Formula & Symmetry & Functional & Result \\
\hline
MgZn4O5 & R-3m & MACE-MPA-0 (machine-learned potential) & G_VRH 69.74 GPa; Hill Young's modulus EH 184.6 GPa; elastic stiffness constant C11 285.7 GPa; elastic stiffness constant C12 125.6 GPa; elastic stiffness constant C13 111.1 GPa; elastic stiffness constant C33 299.5 GPa \\
NiAg & R-3m & MACE-MPA-0 (machine-learned potential) & G_VRH 48.37 GPa; Hill Young's modulus EH 128.2 GPa; elastic stiffness constant C11 215.3 GPa; elastic stiffness constant C12 98.37 GPa; elastic stiffness constant C13 69.52 GPa; elastic stiffness constant C33 201.6 GPa \\
ZnCdAl4O8 & F-43m & MACE-MPA-0 (machine-learned potential) & G_VRH 75.27 GPa; Hill Young's modulus EH 197.5 GPa; elastic stiffness constant C11 231.0 GPa; elastic stiffness constant C12 146.6 GPa; elastic stiffness constant C44 110.8 GPa; Poisson's ratio νH in the Hill approximation 0.312 \\
Ba2SnTaO6 & P4/mmm & MACE-MPA-0 (machine-learned potential) & G_VRH 71.53 GPa; Hill Young's modulus EH 173.1 GPa; elastic stiffness constant C11 222.9 GPa; elastic stiffness constant C12 56.98 GPa; elastic stiffness constant C13 46.65 GPa; elastic stiffness constant C33 161.2 GPa \\